DFT results

(10-10)-oriented LaRu2NiGa4 surface (R-3m, #166), 6.0 Å thick film / r²SCAN / surface energy 1.66 J/m2
MgZn7S4Se4 (P1) / GW (G0W0@r²SCAN) / calculated widest gap near the Fermi level 3.129 eV / calculated gap between filled and empty levels 3.129 eV